DFT results

When a Rh-for-Ge substitution (Rh$_\text{Ge}$) in A15 V$_3$Ge (substituted fraction x = 1/8) is calculated with DFT-HSE06, the substitution energy is 0.13 eV. When Si substituting for Al (12-fold site) in Au7Al5 [C2/m] (1 in 15) is calculated with DFT-PBEsol, the substitution energy is 0.84 eV. We ran GAM on a Sb-for-Ti substitution (SbTi) in TiAg$_4$Te$_4$ [I$\bar{4}$2m, No. 121] (substituted fraction x = 1/4) and found that its substitution energy is 1.83 eV. We ran PET-MAD-S 1.6 (machine-learned potential) on As substituting for Ge in Mg2YCu2Ge2 [R-3m] (1 in 14) and found that its substitution energy is -0.25 eV. When an Al-for-Zn substitution (AlZn) (site 2 of 2) in ordered Mg$_{0.5}$Zn$_{0.5}$O [C222, No. 21] (substituted fraction x = 1/12) is calculated with DFT-r2SCAN, the substitution energy is -2.44 eV. We ran DFT-HSE06 on a Sb-for-Se substitution (SbSe) in AuTlSe [C2/m, No. 12] (substituted fraction x = 1/12) (remark: doubtful: it includes the strain energy of another functional's geometry) and found that its substitution energy is 1.51 eV. We ran DFT-r2SCAN on a Sc-for-Ba substitution (ScBa) in ZrHfSrBaO$_6$ [P2$_1$, No. 4] (substituted fraction x = 1/4) (remark: doubtful: it includes the strain energy of another functional's geometry) and found that its substitution energy is 2.22 eV. When a P-for-Te substitution (PTe) (site 3 of 3) in MoZrSeTe$_3$ [P3m1, No. 156] (substituted fraction x = 1/12) is calculated with OFR2 (remark: doubtful: it includes the strain energy of another functional's geometry), the substitution energy is 1.03 eV. When a Si-for-S substitution (SiS) (site 4 of 5) in ZnS (zinc sulphide) [Cm, No. 8] (substituted fraction x = 1/20) is calculated with DFT-HSE06 (remark: doubtful: it includes the strain energy of another functional's geometry), the substitution energy is 5.13 eV. We ran r²SCAN+rVV10 on a Se-for-Bi substitution (SeBi) in α-bismuth telluride (substituted fraction x = 1/14) and found that its substitution energy is 1.79 eV. When a Sn-for-P substitution (SnP) (next to 4 Ga) in Al$_4$Ga$_2$N$_3$P$_3$ [P3m1, No. 156] (substituted fraction x = 1/12) is calculated with DFT-HSE06 (remark: doubtful: it includes the strain energy of another functional's geometry), the substitution energy is 2.99 eV. We ran DFT-PBEsol on a vanadium-for-Co substitution in χ-Co$_3$W (substituted fraction x = 1/18) and found that its substitution energy is 0.79 eV. When a Sb-for-Ta substitution (SbTa) (4-fold site) in Ta$_5$Si$_3$ (pentatantalum trisilicide) [Fmmm, No. 69] (substituted fraction x = 1/20) is calculated with PET-OMat-S (machine-learned potential), the substitution energy is 4.71 eV. We ran DFT (LDA) on Ir substituting for Co in fluorite-type CoSi2 [Fm-3m] (1 in 8) (remark: doubtful: it includes the strain energy of another functional's geometry) and found that its substitution energy is 0.43 eV. When a Hf-for-Ti substitution (HfTi) (3-fold site) in ZnTi$_3$C$_2$ MAX phase (substituted fraction x = 1/24) is calculated with GAM (remark: doubtful: it includes the strain energy of another functional's geometry), the substitution energy is 0.28 eV. When Be substituting for Bi in Bi2O2Te [I4/mmm] (1 in 10) is calculated with DFT-PBEsol, the substitution energy is -0.84 eV. We ran SG4 on an Al-for-Ga substitution (AlGa) (3-fold site) in Ga$_5$InSrBa$_4$ [P$\bar{6}$m2, No. 187] (substituted fraction x = 1/20) (remark: doubtful: it includes the strain energy of another functional's geometry) and found that its substitution energy is 0.46 eV. When a Ni-for-Pt substitution (NiPt) (site 1 of 3) in AlPt$_5$ [Cmmm, No. 65] (substituted fraction x = 1/30) is calculated with DFT-r2SCAN, the substitution energy is -0.26 eV. We ran BLYP on a Ti-for-Nb substitution (TiNb) in NbHf$_2$Sb [P4/mmm, No. 123] (substituted fraction x = 1/8) (remark: doubtful: it includes the strain energy of another functional's geometry) and found that its substitution energy is 0.06 eV. When I substituting for Te in AgAlSTe [I212121] (1 in 8) is calculated with DFT-PBEsol, the substitution energy is 0.78 eV. When a Sb-for-As substitution (SbAs) in Ni$_2$LaBaAs$_2$ [P$\bar{3}$m1, No. 164] (substituted fraction x = 1/8) is calculated with r²SCAN+rVV10, the substitution energy is 0.65 eV. When a Si-for-C substitution (SiC) (site 1 of 3) in Ag$_2$CO$_3$ (silver carbonate) [P$\bar{6}$, No. 174] (substituted fraction x = 1/6) is calculated with SevenNet-l3i5 (machine-learned potential), the substitution energy is -1.88 eV. When W substituting for Ta (next to 4 As and 2 P) in Ta3Nb3AsP5 [P1] (1 in 12) is calculated with DFT (LDA) (remark: doubtful: it includes the strain energy of another functional's geometry), the substitution energy is 0.98 eV. When Sb substituting for As (site 4 of 4) in Al7P3As4 [P1] (1 in 8) is calculated with PET-MAD-S 1.6 (machine-learned potential), the substitution energy is 1.09 eV.